First-principles data

1. monoclinic TiWMoO$_{8}$ (P2$_{1}$): HSE06 computed band gap 3.17 eV
2. cubic BiAsO$_{3}$ (P2$_{1}$3): HSE06 computed band gap 4.38 eV